At the HSE06 level, the trigonal Ag$_2$InGaO$_4$(01$\bar{1}$1) surface (P$\bar{3}$m1) (terminated by a half-occupied layer of Ga, with O beneath, from the bulk band edges) shows an electron affinity of 4.00 eV.